AM05 gives Zr3TiGe2 in Fmm2 (remark: doubtful: it includes the strain energy of another functional's geometry) a formation enthalpy of -0.74 eV atom⁻¹.

DFT-r2SCAN gives hafnium monoboride (001) in Cmcm (thickness t = 6.4 Å) a calculated energy band gap of 0.00 eV. As measured, bulk HfB (cubic, Fm-3m) has a band gap of 0 eV (a metal, no gap).

r2SCAN+rVV10 gives the (110) surface of CoCu2Al2 in I4mm (8.4 Å film) an electron work function of 4.73 eV.

DFT-HSE06 predicts that the (010) face of Ti$_{2}$VSi$_{3}$ (titanium vanadium silicide) in Amm2 (thickness t = 3.7 Å) has an electronic DOS in a window of about ±0.2 eV centered on the Fermi energy of 0.492 states/eV per atom.